Simulation summary

hydroxylated α-Al2O3(0001), with 15.3 bridging OH per nm², reaction O-H* + MoOCl4 → O-MoOCl3* + HCl (first ligand exchange), 1.37 nm² cell; rev-vdW-DF2//r2SCAN+rVV10 (remark: not checked against measurements); adsorption energy before reaction (negative if bound): -0.77 eV; reaction energy (from the separated reactants to the separated products): -0.21 eV; reaction energy (from the separated reactants to the separated products, at the best site found): -0.74 eV; reaction energy (from the separated reactants to the adsorbed products, before desorption): -0.74 eV; desorption energy of the gaseous product: 0.53 eV
otherwise H-covered Si(001)-2×1 with rebonded SB steps, reaction NH3(g) → NH2* + H* (dissociative adsorption) at two neighbouring rebonded atoms at a step's foot (bare Si and bare Si), 4.73 nm² cell; HSE06-D3(BJ)//r2SCAN+rVV10 (remark: not checked against measurements); adsorption energy before reaction (negative if bound): -1.38 eV; reaction energy (from the separated reactants to the product): -2.50 eV